Calculated properties

[optB88-vdW//rev-vdW-DF2] reaction 3 MoO2F2(g) + 4 CO(g) → Mo(s) + 2 MoOF3(g) + 4 CO2(g) (remark: this method missed its lab check, putting depositions too far uphill): E_elec(products) − E_elec(reactants) = -1.30 eV, reaction free energy at 200 °C with each gas at 1 bar = -0.25 eV, reaction free energy at 300 °C with each gas at 1 bar = -0.08 eV, reaction free energy at 400 °C with each gas at 1 bar = 0.08 eV